According to DFT-r2SCAN, CuNiS2 (space group P-4m2, #115) has a net moment of 0.00 μB/atom. According to DFT-r2SCAN, YFe2Al2C (space group P4/mmm) has a net moment of 0.00 μB/atom. According to r²SCAN+rVV10, RuV2Te6 (space group C2/c, #15) has a net moment of 0.00 μB/atom. At the DFT-r2SCAN level, Li3SrOsN3 (space group R-3, #148) shows a net moment of 0.00 μB/atom.